DFT results

Within BLYP, LaNiRuGe2 (space group I-4m2) is found to have a DOS near EF (about ±0.2 eV) of 0.618 states/eV per atom.
AgCu2Ga (space group P4/mmm) (on the lattice of RhCu2Ga) was studied in r²SCAN, where its DOS near EF (about ±0.2 eV) equals 0.263 states/eV per atom and its average vF equals 11.47 10⁵ m/s.
Within HISS, WN (space group P-62m) is found to have a DOS near EF (about ±0.2 eV) of 0.600 states/eV per atom.
HfS (space group P6_3/mmc) (on the lattice of TiS) was studied in AM05+SOC, where its DOS near EF (about ±0.2 eV) equals 0.320 states/eV per atom and its average vF equals 4.574 10⁵ m/s.